DFT results

A C atom (bonded to 3 H and C; 2.5 Å above the adsorbate-free surface's top heavy atom) of intact adsorbed acetylacetone (enol) on hydroxylated (001) surface of monoclinic HfO2 with 7.6 bridging OH groups per nm² (adsorbed at a surface density of 0.95 × 10¹⁴ per cm²) was studied in PBEsol ΔSCF on r2SCAN+rVV10 geometries (remark: its lab check passed, but had no case like this; at best metastable, as a reacted form is lower), where its BE(C 1s) relative to E_vac of the surface prior to adsorption (single-line experimental calibration) equals 290.04 eV.